First-principles data

| crystal | space group | case | theory | remark | result |
|---|---|---|---|---|---|
| bismuth oxide (Bi2O3) | No. 159 | - | r²SCAN | doubtful | direction-averaged hole mass mh (harmonic mean) 1.201 m_0 |
| intermetallic TaTiRu2 | No. 123 | - | RPA@r²SCAN | - | alloy formation enthalpy from the Pm-3m parent compounds TiRu and TaRu -35.17 meV/atom |
| intermetallic Sc5RuAu4 | No. 123 | - | LAK | doubtful: it includes the strain energy of another functional's geometry | formation energy from the elements -0.76 eV/atom |
| (110) intermetallic MnFe3Ni surface | No. 107 | thickness t = 7.9 Å | PBEsol | - | net magnetization 1.85 μB/atom |